First-principles data

Sc-doped m-ZrO2 (P21/c), 6.25 cat% Sc, with 1.56% compensating O vacancies (lattice-matched to the polar phase's (001) plane under 0% biaxial strain, own minimum-energy orientation, cation disorder from a single Zr30Sc2O63 SQS) was studied in r2SCAN+rVV10, where its average Bader charge of Sc equals 2.11 e, its average Bader charge of Zr equals 2.68 e and its average Bader charge of O equals -1.34 e.